monoclinic ordered Si$_{2.5}$Ge$_{1.5}$C [Cm] by r2SCAN → mean distance from C to its 4 nearest neighbours 2.009 Å